Computed values

Crystal & System & Theory & Remark & ¹⁷O NMR quadrupolar coupling parameter C_Q [MHz] & η (EFG) \\
\hline
a-InGaZnO₄ at a low density of 5.53 g/cm³ & O atom (bonded to 2 In and 2 Zn; 3.33 Å from the defect) at an O vacancy holding two H (charge +2; as one H on metal and a hydroxyl; the missing O was bonded to 1 In, 1 Ga and 1 Zn; nearest metals Zn at 1.9 Å, In at 2.1 Å, Ga at 2.7 Å, Zn at 3.4 Å and Zn at 3.4 Å) & r2SCAN & such values missed their lab check; a learned potential made the glass & -1.80 & 0.62 \\